Calculated properties

According to r2SCAN, the (100) Pd₂Ca₂Sr surface (P4/mbm, no. 127) (11.8 Å slab) has a specific surface energy of 0.68 J m⁻².